According to PBEsol ΔSCF on r2SCAN+rVV10 geometries, a Si atom (in C3H7Cl2Si; bonded to C and 2 Cl, and to O of the surface) of reacted Si(nPr)Cl3 (split into C3H7Cl2Si (on O) and Cl (on Hf)) on OH-terminated amorphous HfO2 (6.7 OH nm⁻²) (coverage 0.84 per nm²) (remark: not checked against measurements; one small patch, and a learned potential made the glass; other products may be lower) has a core-level Si 2p3/2 binding-energy shift (relative to Si bonded to C and 3 Cl in gaseous Si(nPr)Cl3) of -1.91 eV.
At the HSE06 ΔSCF on r2SCAN+rVV10 geometries level, a Si atom (in Cl3Si2; bonded to Si, and to 3 O of the surface) of the adsorbed product of the step O-H* + (O)2Si(SiCl3)Cl* → (O)3Si(SiCl3)* + HCl (earlier: Si2Cl6 binds at O-H and loses Cl as HCl, then the grafted group loses Cl as HCl to another O-H; SiCl3 = trichlorosilyl) on OH-terminated amorphous SiO2 (4.1 OH nm⁻²) (coverage 0.69 per nm²) (remark: not checked against measurements; one small patch, and a learned potential made the glass; the surface is metastable, as it has a lower form; the product may have lower forms) shows a core-level Si 2p3/2 binding-energy shift (relative to Si bonded to 3 Cl and Si in gaseous Si2Cl6) of -0.43 eV.
According to RPBE ΔSCF on r2SCAN+rVV10 geometries, a Si atom (in C3H9Si; bonded to 3 C, and to 3 Ru of the surface) of reacted SiHMe3 (split into C3H9Si (on Ru) and H (on Ru)) on bare Ru(0001) (coverage 0.99 per nm²) (remark: not checked against measurements; other products may be lower) has a core-level Si 2p3/2 binding-energy shift (relative to Si bonded to H and 3 C in gaseous SiHMe3, after adding the adsorbate-free surface's work function) of -1.38 eV.
At the r2SCAN ΔSCF on r2SCAN+rVV10 geometries level, a Si atom (bonded to 2 Cl, and to O of the surface) of intact adsorbed SiCl2 on OH-terminated amorphous Al2O3 (7.2 OH nm⁻²) (coverage 0.90 per nm²) (remark: not checked against measurements; one small patch, and a learned potential made the glass; the surface is metastable, as it has a lower form; at best metastable, as a reacted form is lower; a bond of the surface opens) shows a core-level Si 2p3/2 binding-energy shift (relative to Si bonded to 2 Cl in gaseous SiCl2) of -2.61 eV, an initial-state part of the Si 2p3/2 shift (relative to Si bonded to 2 Cl in gaseous SiCl2) of -1.38 eV and a final-state (screening) part of the Si 2p3/2 shift (relative to Si bonded to 2 Cl in gaseous SiCl2) of -1.23 eV.
At the HSE06 ΔSCF on r2SCAN+rVV10 geometries level, a Si atom (bonded to 2 H and 2 I, and to N of the surface) of intact adsorbed SiH2I2 on β-Si3N4(0001) with 6.0 NH2 and 6.0 NH per nm² (coverage 0.67 per nm²) (remark: not checked against measurements) shows a core-level Si 2p3/2 binding-energy shift (relative to Si bonded to 2 H and 2 I in gaseous SiH2I2) of -2.75 eV.
According to PBEsol ΔSCF on r2SCAN+rVV10 geometries, a Si atom (bonded to 2 H and 2 I) of intact adsorbed SiH2I2 on clean Ir(111) (coverage 0.98 per nm²) (remark: not checked against measurements; at best metastable, as a reacted form is lower) has a core-level Si 2p3/2 binding-energy shift (relative to Si bonded to 2 H and 2 I in gaseous SiH2I2, after adding the adsorbate-free surface's work function) of -1.42 eV.
According to RPBE ΔSCF on r2SCAN+rVV10 geometries, a Si atom (in Cl3Si; bonded to 3 Cl, and to O of the surface) of reacted SiCl4 (split into Cl3Si (on O) and Cl (on Mo)) on O-covered Mo(110) (0.50 ML, threefold sites, 2×1) (coverage 0.89 per nm²) (remark: not checked against measurements; other products may be lower) has a core-level Si 2p3/2 binding-energy shift (relative to Si bonded to 4 Cl in gaseous SiCl4, after adding the adsorbate-free surface's work function) of -1.82 eV.
According to PBEsol ΔSCF on r2SCAN+rVV10 geometries, a Si atom (bonded to 4 Cl) of intact adsorbed SiCl4 on pristine C54 TiSi2(001) (coverage 0.64 per nm²) (remark: not checked against measurements; the thin slab distorts; the surface is metastable, as it has a lower form; at best metastable, as a reacted form is lower) has a core-level Si 2p3/2 binding-energy shift (relative to Si bonded to 4 Cl in gaseous SiCl4, after adding the adsorbate-free surface's work function) of -2.95 eV.
At the PBEsol ΔSCF on r2SCAN+rVV10 geometries level, a Si atom (in H2ISi; bonded to 2 H and I, and to Si of the surface) of the adsorbed product of the step Si-H* + SiH2I2 → Si-SiH2I* + HI on Si(100)-(2×1), with one H on each dimer atom (coverage 0.85 per nm²) (remark: not checked against measurements; the product may have lower forms) shows a core-level Si 2p3/2 binding-energy shift (relative to Si bonded to 2 H and 2 I in gaseous SiH2I2) of -2.62 eV.
At the r2SCAN ΔSCF on r2SCAN+rVV10 geometries level, a Si atom (bonded to 3 H, and to 3 Cu of the surface) of intact adsorbed Si2H6 on bare Cu(111) (coverage 1.14 per nm²) (remark: not checked against measurements; partly dissociated, with a bond stretched by over 18%; at best metastable, as a reacted form is lower) shows a core-level Si 2p3/2 binding-energy shift (relative to Si bonded to 3 H and Si in gaseous Si2H6, after adding the adsorbate-free surface's work function) of -1.71 eV, an initial-state part of the Si 2p3/2 shift (relative to Si bonded to 3 H and Si in gaseous Si2H6, after adding the adsorbate-free surface's work function) of 1.47 eV and a final-state (screening) part of the Si 2p3/2 shift (relative to Si bonded to 3 H and Si in gaseous Si2H6, after adding the adsorbate-free surface's work function) of -3.18 eV.
According to PBEsol ΔSCF on r2SCAN+rVV10 geometries, a Si atom (bonded to 4 H, and to 2 Ni of the surface) of intact adsorbed SiH4 on bare NiSi(010), in the setting Pnma, whose b is the shortest axis (coverage 0.89 per nm²) (remark: not checked against measurements; the thin slab distorts; the surface is metastable, as it has a lower form; at best metastable, as a reacted form is lower) has a core-level Si 2p3/2 binding-energy shift (relative to Si bonded to 4 H in gaseous SiH4, after adding the adsorbate-free surface's work function) of -2.18 eV.
According to PBEsol ΔSCF on r2SCAN+rVV10 geometries, a Si atom (bonded to H and 3 N, and to O of the surface) of intact adsorbed SiH(NMe2)3 on amorphous InGaZnO4 with 6.9 OH per nm² (coverage 0.86 per nm²) (remark: not checked against measurements; one small patch, and a learned potential made the glass; the surface is metastable, as it has a lower form; at best metastable, as a reacted form is lower) has a core-level Si 2p3/2 binding-energy shift (relative to Si bonded to H and 3 N in gaseous SiH(NMe2)3) of -0.21 eV.